Computed values

| Compound | Case | Theory | Remark | Result |
|---|---|---|---|---|
| BAs (F-43m) at 6.25% O occupancy of the As site (2.3×10²¹ O atoms per cm³) | periodically arranged neutral dopants, cell fixed to the undoped r2SCAN one, site point group mm2, spin-orbit interaction omitted | LAK on r2SCAN geometries | not checked against measurements; the valence band edge is ill-defined | calculated mean energy of the lowest majority-spin impurity band in the gap above the valence band edge 0.20 eV; calculated bottom of the lowest in-gap impurity band (majority spin) above the VBM 0.01 eV; calculated upper edge of the lowest majority-spin in-gap impurity band above the VBM 0.34 eV; fractional occupation of the lowest-energy majority-spin impurity band in the gap 100 %; fraction on O of the lowest majority-spin impurity band in the gap 6 %; weight on atoms neighboring O of the lowest majority-spin impurity band in the band gap 47 % |
| 4H-SiC (P63mc) with Mn on 1.56% of the Si sites (7.6×10²⁰ cm⁻³) | periodic array of neutral dopants, site beside 4 C (quasi-cubic), at the undoped r2SCAN lattice, site symmetry 3m, no spin-orbit coupling | LAK on r2SCAN geometries | not checked against measurements; another form is close in energy, and other methods may prefer it | calculated mean energy of the lowest majority-spin impurity band in the gap above the valence band edge 1.34 eV; calculated bottom of the lowest in-gap impurity band (majority spin) above the VBM 1.17 eV; calculated upper edge of the lowest majority-spin in-gap impurity band above the VBM 1.47 eV; fractional occupation of the lowest-energy majority-spin impurity band in the gap 50 %; fraction on Mn of the lowest majority-spin impurity band in the gap 47 %; weight on atoms neighboring Mn of the lowest majority-spin impurity band in the band gap 26 % |